CCSD(T)//ωB97X-D3(BJ) run on gas-phase dissociative electron attachment e⁻ + SiMe2(NEt2) → SiMe(NEt2) + CH3⁻ (remark: not checked against measurements) finished: thermochemical threshold energy at 0 K = 1.93 eV
DFT (LDA) run on rutile-type TiO2 with 2 substitutional Er on the Ti sublattice and 1 vacancy on the O sublattice per 16-formula-unit cell, lowest arrangement found, stress-free, space group P1, the ideal rutile cell's axes a ≤ b, single domain at 0 K and fixed strain (remark: the same calculation in r2SCAN+rVV10 missed its lab check; the rutile cell can't hold a distortion that may lower it; the cell is polar, so this may be a frozen ferroelectric's response; undoped rutile TiO2 comes out much too soft) finished: mean static permittivity = 99.6, static permittivity along a = 62.7, static permittivity along b = 57.9, static permittivity along c = 178
RPBE ΔSCF on r2SCAN+rVV10 geometries run on bare Ru(0001), N atom (bonded to 2 C and Sn; one of 2 alike) of intact adsorbed Sn(NMe2)4, coverage 0.99 per nm² (remark: not checked against measurements; partly dissociated, with a bond stretched by over 18%; at best metastable, as a reacted form is lower) finished: core-level N 1s binding-energy shift (relative to N bonded to 2 C and Sn in gaseous Sn(NMe2)4, after adding the adsorbate-free surface's work function) = -1.17 eV
hybrid DFT (HSE06) run on cubic GaAs, H–vacancy defect pair (H(i)–V(Ga)), charge 0, spin 1, about Cs symmetry, nucleus: Ga with 4 As at 2.44 to 2.47 Å, 2.44 Å from the atom with the most spin, mean of 2 alike (remark: the ground state is unsure; the isotropic part lacks core polarization) finished: isotropic ⁶⁹Ga hyperfine coupling a = -27.8 MHz, axial ⁶⁹Ga hyperfine coupling b (A∥ = a + 2b) = 1.72 MHz